First-principles data

CaBi$_2$SnO$_6$ (space group R3) by LDA => calculated largest eigenvalue gap in the neighborhood of the Fermi level 2.885 eV, calculated energy gap between occupied and unoccupied states 2.885 eV
Sc$_6$Se$_2$S$_3$ (space group C2/m) by r2SCAN => heat of formation -1.8 eV atom⁻¹